Computed values

compound  space group  method  result
La$_2$Au$_2$Ge$_3$  Cmcm  DFT-r2SCAN  imaginary part of the interband dielectric function at 0.5 eV 47; imaginary part of the interband dielectric function at 0.75 eV 35; imaginary part of the interband dielectric function at 1 eV 27; imaginary part of the interband dielectric function at 1.25 eV 26; imaginary part of the interband dielectric function at 1.5 eV 24; imaginary part of the interband dielectric function at 2 eV 24
SrMg4Al  Pmma  DFT-r2SCAN  imaginary part of the interband dielectric function at 0.5 eV 31; imaginary part of the interband dielectric function at 0.75 eV 34; imaginary part of the interband dielectric function at 1 eV 41; imaginary part of the interband dielectric function at 1.25 eV 52; imaginary part of the interband dielectric function at 1.5 eV 52; imaginary part of the interband dielectric function at 2 eV 26
Sc$_6$NiBi$_2$  P$\bar{6}$2m  DFT-r2SCAN  imaginary part of the interband dielectric function at 3 eV 12; imaginary part of the interband dielectric function at 5 eV 9.2
NbMn4Ga  F-43m  DFT-r2SCAN  imaginary part of the interband dielectric function at 0.5 eV 79; imaginary part of the interband dielectric function at 0.75 eV 55; imaginary part of the interband dielectric function at 1 eV 46; imaginary part of the interband dielectric function at 1.25 eV 48; imaginary part of the interband dielectric function at 1.5 eV 43; imaginary part of the interband dielectric function at 2 eV 32
Sc$_2$Pd$_3$Zn$_4$  C2/m  DFT-r2SCAN  imaginary part of the interband dielectric function at 3 eV 14; imaginary part of the interband dielectric function at 5 eV 7.5
Ca$_2$CuAu$_4$Al$_3$  P$\bar{4}$m2  DFT-r2SCAN  imaginary part of the interband dielectric function at 0.5 eV 95; imaginary part of the interband dielectric function at 0.75 eV 55; imaginary part of the interband dielectric function at 1 eV 32; imaginary part of the interband dielectric function at 1.25 eV 28; imaginary part of the interband dielectric function at 1.5 eV 23; imaginary part of the interband dielectric function at 2 eV 13
TiPd$_6$In$_5$  Cmmm  DFT-r2SCAN  imaginary part of the interband dielectric function at 3 eV 9.7; imaginary part of the interband dielectric function at 5 eV 7.3
Sc$_5$Mg$_2$RuRh$_2$  P4/mbm  DFT-r2SCAN  imaginary part of the interband dielectric function at 3 eV 14; imaginary part of the interband dielectric function at 5 eV 7.7
Mg2Ag5Ga5  C2/m  DFT-r2SCAN  imaginary part of the interband dielectric function at 3 eV 8.4; imaginary part of the interband dielectric function at 5 eV 3.1
La$_2$YAg$_5$  I4/mmm  DFT-r2SCAN  imaginary part of the interband dielectric function at 3 eV 7.5; imaginary part of the interband dielectric function at 5 eV 5.4
BaCaPdAl  R3m  r²SCAN+rVV10  imaginary part of the interband dielectric function at 3 eV 3.1; imaginary part of the interband dielectric function at 5 eV 3.0
Zr$_3$CuZn$_2$  P4/mmm  DFT-r2SCAN  imaginary part of the interband dielectric function at 0.5 eV 45; imaginary part of the interband dielectric function at 0.75 eV 36; imaginary part of the interband dielectric function at 1 eV 33; imaginary part of the interband dielectric function at 1.25 eV 27; imaginary part of the interband dielectric function at 1.5 eV 24; imaginary part of the interband dielectric function at 2 eV 23
MoMn$_2$GaN  P4/mmm  DFT-r2SCAN  imaginary part of the interband dielectric function at 3 eV 14; imaginary part of the interband dielectric function at 5 eV 10
La$_2$Co$_3$RuP$_4$  P$\bar{4}$m2  DFT-r2SCAN  imaginary part of the interband dielectric function at 0.5 eV 31; imaginary part of the interband dielectric function at 0.75 eV 30; imaginary part of the interband dielectric function at 1 eV 21; imaginary part of the interband dielectric function at 1.25 eV 22; imaginary part of the interband dielectric function at 1.5 eV 21; imaginary part of the interband dielectric function at 2 eV 19
hexagonal Laves phase CaMg$_2$  -  DFT-r2SCAN  imaginary part of the interband dielectric function at 0.5 eV 89; imaginary part of the interband dielectric function at 0.75 eV 63; imaginary part of the interband dielectric function at 1 eV 44; imaginary part of the interband dielectric function at 1.25 eV 23; imaginary part of the interband dielectric function at 1.5 eV 12; imaginary part of the interband dielectric function at 2 eV 4.7
Sr$_2$PtGa$_3$  P6$_3$/mmc  DFT-r2SCAN  imaginary part of the interband dielectric function at 0.5 eV 64; imaginary part of the interband dielectric function at 0.75 eV 34; imaginary part of the interband dielectric function at 1 eV 30; imaginary part of the interband dielectric function at 1.25 eV 26; imaginary part of the interband dielectric function at 1.5 eV 25; imaginary part of the interband dielectric function at 2 eV 16
CaYPd$_4$Ge$_2$  P$\bar{6}$m2  DFT-r2SCAN  imaginary part of the interband dielectric function at 0.5 eV 39; imaginary part of the interband dielectric function at 0.75 eV 27; imaginary part of the interband dielectric function at 1 eV 12; imaginary part of the interband dielectric function at 1.25 eV 8.3; imaginary part of the interband dielectric function at 1.5 eV 6.4; imaginary part of the interband dielectric function at 2 eV 6.1
TiNiIrZn  I$\bar{4}$m2  DFT-r2SCAN  imaginary part of the interband dielectric function at 3 eV 18; imaginary part of the interband dielectric function at 5 eV 8.2
HfTi$_2$Ni$_2$  P4/mbm  DFT-r2SCAN  imaginary part of the interband dielectric function at 3 eV 19; imaginary part of the interband dielectric function at 5 eV 8.3
InSn$_2$Sb$_3$  I4/mmm  r²SCAN+rVV10  imaginary part of the interband dielectric function at 0.5 eV 48; imaginary part of the interband dielectric function at 0.75 eV 37; imaginary part of the interband dielectric function at 1 eV 62; imaginary part of the interband dielectric function at 1.25 eV 66; imaginary part of the interband dielectric function at 1.5 eV 46; imaginary part of the interband dielectric function at 2 eV 27
AuHf$_3$N$_2$  P6$_3$/mmc  DFT-r2SCAN  imaginary part of the interband dielectric function at 0.5 eV 53; imaginary part of the interband dielectric function at 0.75 eV 60; imaginary part of the interband dielectric function at 1 eV 47; imaginary part of the interband dielectric function at 1.25 eV 28; imaginary part of the interband dielectric function at 1.5 eV 24; imaginary part of the interband dielectric function at 2 eV 15
Eu2Si  Pnma  DFT-r2SCAN  imaginary part of the interband dielectric function at 0.5 eV 38; imaginary part of the interband dielectric function at 0.75 eV 22; imaginary part of the interband dielectric function at 1 eV 14; imaginary part of the interband dielectric function at 1.25 eV 8.9; imaginary part of the interband dielectric function at 1.5 eV 11; imaginary part of the interband dielectric function at 2 eV 16
LaGaGe  P3m1  DFT-r2SCAN  imaginary part of the interband dielectric function at 3 eV 16; imaginary part of the interband dielectric function at 5 eV 10
Cu$_6$Ga$_2$Al  C2/m  DFT-r2SCAN  imaginary part of the interband dielectric function at 0.5 eV 69; imaginary part of the interband dielectric function at 0.75 eV 35; imaginary part of the interband dielectric function at 1 eV 22; imaginary part of the interband dielectric function at 1.25 eV 15; imaginary part of the interband dielectric function at 1.5 eV 15; imaginary part of the interband dielectric function at 2 eV 16
LaGaP  C2/m  r²SCAN+rVV10  imaginary part of the interband dielectric function at 0.5 eV 20; imaginary part of the interband dielectric function at 0.75 eV 14; imaginary part of the interband dielectric function at 1 eV 15; imaginary part of the interband dielectric function at 1.25 eV 12; imaginary part of the interband dielectric function at 1.5 eV 8.2; imaginary part of the interband dielectric function at 2 eV 5.0
LaNiCN  P4/nmm  DFT-r2SCAN  imaginary part of the interband dielectric function at 0.5 eV 47; imaginary part of the interband dielectric function at 0.75 eV 24; imaginary part of the interband dielectric function at 1 eV 13; imaginary part of the interband dielectric function at 1.25 eV 9.5; imaginary part of the interband dielectric function at 1.5 eV 6.6; imaginary part of the interband dielectric function at 2 eV 5.2
Ta4FeRu3  I4/mmm  DFT-r2SCAN  imaginary part of the interband dielectric function at 0.5 eV 73; imaginary part of the interband dielectric function at 0.75 eV 41; imaginary part of the interband dielectric function at 1 eV 33; imaginary part of the interband dielectric function at 1.25 eV 31; imaginary part of the interband dielectric function at 1.5 eV 24; imaginary part of the interband dielectric function at 2 eV 22
YTaIr$_2$Al  I$\bar{4}$m2  DFT-r2SCAN  imaginary part of the interband dielectric function at 0.5 eV 52; imaginary part of the interband dielectric function at 0.75 eV 58; imaginary part of the interband dielectric function at 1 eV 33; imaginary part of the interband dielectric function at 1.25 eV 20; imaginary part of the interband dielectric function at 1.5 eV 19; imaginary part of the interband dielectric function at 2 eV 15
Nd$_3$Ag$_4$Sn$_4$  Immm  DFT-r2SCAN  imaginary part of the interband dielectric function at 0.5 eV 35; imaginary part of the interband dielectric function at 0.75 eV 20; imaginary part of the interband dielectric function at 1 eV 16; imaginary part of the interband dielectric function at 1.25 eV 18; imaginary part of the interband dielectric function at 1.5 eV 24; imaginary part of the interband dielectric function at 2 eV 18
NiZnSn  F$\bar{4}$3m  DFT-r2SCAN  imaginary part of the interband dielectric function at 3 eV 21; imaginary part of the interband dielectric function at 5 eV 6.3
Mg$_{14}$AlSi  P$\bar{6}$m2  DFT-r2SCAN  imaginary part of the interband dielectric function at 3 eV 4.3; imaginary part of the interband dielectric function at 5 eV 0.78
Ba$_2$RhAg  Amm2  DFT-r2SCAN  imaginary part of the interband dielectric function at 0.5 eV 39; imaginary part of the interband dielectric function at 0.75 eV 35; imaginary part of the interband dielectric function at 1 eV 30; imaginary part of the interband dielectric function at 1.25 eV 20; imaginary part of the interband dielectric function at 1.5 eV 19; imaginary part of the interband dielectric function at 2 eV 15